Compound	Symmetry	Method	Remark	Result
rhombohedral Co1 Ir1 Pt2 Te6	R3m	r2SCAN+rVV10	-	enthalpy of formation -0.28 eV/atom
tetragonal As4 Cd1 Cu3(103) surface	I-42m	r2SCAN+rVV10	perhaps lowered by a distortion	specific surface energy 0.25 J m-2
cubic O8 P2 V3	P4<sub>3</sub>32	r2SCAN+U	-	shear modulus G 91 GPa; Young's modulus 227 GPa
rhombohedral As1 Ga1 Ge2	R3m	r2SCAN	-	shear modulus G 51 GPa; Young's modulus 123 GPa
Mg2Ga2PN5	Pca21	r2SCAN+rVV10	-	volume 11.0 A^3/atom
rhombohedral Ge1 O3 Ti1	R-3	r2SCAN+rVV10	-	crystal density 4.06 g/cm³; E<sub>compound</sub> − E<sub>competing</sub> phases 115 meV atom⁻¹; cohesive energy per atom 5.99 eV/atom
trigonal Cr1 I1 Te1	P3m1	r2SCAN+rVV10 fit to orders, Monte Carlo	-	Curie point from a fit to magnetic orderings 208 K
tetragonal Sc1 Ta3	P4/nmm	r2SCAN	-	enthalpy of formation 0.03 eV/atom
monoclinic Fe6 La4 O15	Cm	r2SCAN	-	largest site-resolved magnetic moment 3.66 μ_B; energy of the lowest non-ferromagnetic order relative to the ferromagnetic state -205 meV per magnetic atom
orthorhombic Cs1 Rb5 Te3	Pnma	PBEsol	-	enthalpy of formation -0.96 eV/atom
tetragonal Fe1 Zr2	I4/mmm	r2SCAN	-	crystal density 7.03 g/cm³; cohesive energy per atom 5.33 eV/atom; DOS at the Fermi level 1.168 per eV per atom
orthorhombic Al3 Ni1 O5	Pmmm	r2SCAN+U	-	compression modulus 180 GPa
rhombohedral Hg1 O3 Ti1	R-3	r2SCAN+U	-	crystal density 7.94 g/cm³; E<sub>compound</sub> − E<sub>competing</sub> phases 58 meV atom⁻¹
orthorhombic Al1 Nb1 Ti4	Cmmm	r2SCAN	-	volume 17.0 A^3/atom
orthorhombic Fe1 Ni2	Immm	r2SCAN	-	r²SCAN-calculated μ_0M_s 1.48 T; μ0H_a (r2SCAN, self-consistent) 1.4 T; theoretical limit of the maximum energy product (self-consistent r2SCAN) 435 kJ/m³; magnetic hardness parameter κ (self-consistent r2SCAN) 0.70
triclinic Fe1 O4 Zr1	P-1	r2SCAN+U	-	enthalpy of formation -2.54 eV/atom